First-principles data

When a Ga atom (with a share of the trapped electrons; neighbours O at 1.88, 1.91 and 2.15 Å; nearest metal Zn at 2.43 Å; 2.56 Å from the defect) at interstitial H (charge -1; as a hydroxyl; nearest metals In at 2.5 Å, Ga at 2.6 Å, Ga at 2.7 Å, In at 2.8 Å and Ga at 2.9 Å) in amorphous InGaZnO4 is calculated with LAK on r2SCAN geometries (remark: such values missed their lab check; a learned potential made the glass; metals trap two of the electrons, and in HSE06 such forms are almost never as stable as charge +1; the sign means little, as η is near 1), the C_Q(⁷¹Ga) is -36.5 MHz and the quadrupolar asymmetry is 0.99.